Calculated properties

When the etch step *NbO + *F → NbOF(g) (the Nb is an adatom, and takes F from the terrace) on Nb(110) with 3.3 F/nm² on the terrace (1.23 nm² cell) is calculated with r2SCAN+rVV10, the Nb-F separation at the saddle point (bond formed in the reaction) is 2.58 Å, the r‡(Nb-F), shorter of two cleaved bonds is 2.31 Å, the Nb–F distance at the saddle point, longer of two bonds broken by the reaction is 2.68 Å and the lower bound on the imaginary frequency of the transition state is 169 cm⁻¹.